DFT-PBEsol gives Fe₃Co₂Pt (P4/mmm, no. 123) a net spin moment of 1.94 μ_B/atom.

DFT (LDA) predicts that Nb₃VO₈ (C222, no. 21) has a net spin moment of 0.00 μ_B/atom.

WC gives MnZn₃ (Pm3̄m, no. 221) (remark: not the ground state) a net spin moment of 0.57 μ_B/atom.

DFT-PBEsol predicts that FePt₄Ni₃ (P4mm, no. 99) has a net spin moment of 0.80 μ_B/atom.

DFT-r2SCAN predicts that PdNi (P3̄m1, no. 164) has a net spin moment of 0.54 μ_B/atom.

PBE+U gives Cs₆Mn₂O₅ (P4₂/mnm, no. 136) a net spin moment of 0.00 μ_B/atom.

HSE03 predicts that siderite (FeCO₃) (collinear AFM, moments changing sign from one (101̄0) plane to the next) has a net spin moment of 0.00 μ_B/atom.

LAK gives La₃Re₂O₁₀ (C2/m, no. 12) (-1.5% isotropic strain within the (001) plane) a net spin moment of 0.07 μ_B/atom.

PBE+U gives Gd₆Pt₁₃Ga₄ (Im3̄m, no. 229) a net spin moment of 1.87 μ_B/atom.

DFT-PBEsol predicts that RbVCl3 (P63/mmc) (+2.25% biaxial strain in the (0001) plane) has a net spin moment of 0.60 μ_B/atom.

DFT-PBE predicts that FeCoB₂ (Amm2, no. 38) ([001]–[100] shear strain: +4.5%) has a net spin moment of 0.22 μ_B/atom.

DFT-r2SCAN gives CaNiV₃O₈ (R3̄m, no. 166) a net spin moment of 0.38 μ_B/atom.

rev-vdW-DF2 gives FeNiCl₄ (C2/m, no. 12) (+0.8% [010] uniaxial strain) a net spin moment of 1.00 μ_B/atom.

LDA+U predicts that calcite-type MnCO₃ has a net spin moment of 0.00 μ_B/atom.

DFT-PBEsol gives VTi₂ZrN₄ (P2/m, no. 10) (-1% isotropic strain within the (010) plane) a net spin moment of 0.06 μ_B/atom.

BLYP predicts that PtNi₅ (Cmmm, no. 65) has a net spin moment of 0.60 μ_B/atom.

DFT-PBEsol predicts that Mg₄CePtAg₂ (R3̄m, no. 166) has a net spin moment of 0.12 μ_B/atom.

revPBE gives L12 Ni₃Mn a net spin moment of 1.27 μ_B/atom. In experiments on Ni3Mn (Pm-3m), the saturation moment per atom is 1.02 μB (Cu3Au type (L1_2)).

DFT-PBEsol predicts that FeCo₃ (Cmmm, no. 65) (+1.2% isotropic strain within the (001) plane) has a net spin moment of 1.86 μ_B/atom.

r2SCAN+rVV10 gives FeNi2O3 (P-3m1) (remark: not the ground state) a net spin moment of 1.33 μ_B/atom.

DFT (LDA) gives MnFeNi₆ (P4/mmm, no. 123) (+1.5% isotropic strain within the (100) plane) a net spin moment of 1.18 μ_B/atom.

DFT-PBEsol gives Co5Ni3SiGe3 (P3m1) (at 12 GPa) a net spin moment of 0.07 μ_B/atom.

PBE+U gives BaCo₂O₃ (Cmmm, no. 65) a net spin moment of 0.00 μ_B/atom.

DFT-PBE predicts that PtNi2 (Immm) has a net spin moment of 0.59 μ_B/atom.